gaseous HfCl4(NMe3), name: tetrachloro(trimethylamine)hafnium; ωB97X-D3(BJ); E_ZPE: 3.530 eV
gaseous ScCl2(OEt)⁺, doublet, cation of: dichloro(ethoxo)scandium; ωB97X-D3(BJ); E_ZPE: 1.875 eV
gaseous Rh(PMe3)⁻, singlet, anion of: (trimethylphosphine)rhodium; ωB97X-D3(BJ) (remark: more diffuse functions might bind the anion more; the ion is at best metastable); E_ZPE: 3.100 eV
gaseous BF2(NH3), name: amminedifluoroboron; ωB97X-D3(BJ); E_ZPE: 1.307 eV; lowest harmonic frequency: 172 cm⁻¹; highest harmonic frequency ω_max: 3611 cm⁻¹